DFT results

C1 Ir1 V2 (P6_3/mmc) by r2SCAN => density of states N(E) averaged over approximately E_F ± 0.4 eV 0.571 states/eV per atom
Co1 Ru3 Ta1 Ti3 (P4mm), v_Ti^{0} (site 3 of 3), 32-atom supercell by PBEsol => density of states N(E) averaged over approximately E_F ± 0.4 eV 0.644 states/eV per atom, spin polarization around the Fermi energy 6.55 %, net spin magnetic moment per cell 2.109 Bohr magnetons, maximum site-projected spin moment 0.495 Bohr magnetons
Hf9TiN4 (P-1), close pair by PBEsol => density of states N(E) averaged over approximately E_F ± 0.4 eV 0.588 states/eV per atom, E_int of the pair (< 0 for attraction) -0.034 eV
C1 N4 Nb2 Ti3 (I4mm), Ti_Nb^{0} (next to 1 C and 5 N), 50-atom supercell by SOGGA => density of states N(E) averaged over approximately E_F ± 0.4 eV 0.404 states/eV per atom
Ti3AlC (R-3m), Cd substituting for Al, 1 in 7 by r²SCAN+SOC => density of states N(E) averaged over approximately E_F ± 0.4 eV 0.623 states/eV per atom
γ-pentaniobium trisilicide, Gd_Nb (8-fold site), 1 of 20 replaced by r2SCAN => density of states N(E) averaged over approximately E_F ± 0.4 eV 0.685 states/eV per atom, spin polarization around the Fermi energy -1.23 %, net spin magnetic moment per cell 8.155 Bohr magnetons, maximum site-projected spin moment 7.087 Bohr magnetons
Au2 Mg1 Y1 (P6_3/mmc), Cd_Mg, 1 of 8 replaced by r²SCAN+rVV10 => density of states N(E) averaged over approximately E_F ± 0.4 eV 0.498 states/eV per atom
Ti2CF2, neutral F vacancy in a sheet, 45-atom cell by PBEsol => density of states N(E) averaged over approximately E_F ± 0.4 eV 0.358 states/eV per atom